Calculated properties

At the PBE level, Li2Cd2NSb (R3m) (remark: doubtful: it includes the strain energy of another functional's geometry) shows a heat of formation of 0.0 eV atom⁻¹.